Calculated properties

monoclinic Ca4SbBr5 (space group C2/m), uniaxially strained by +3% along [010], zero transverse strain / DFT-PBEsol / conduction-band effective mass: 0.49 m_0
rhombohedral Ni2FeTaO6 (space group R3) / OFR2 (remark: doubtful) / conduction-band effective mass: 3.65 m_0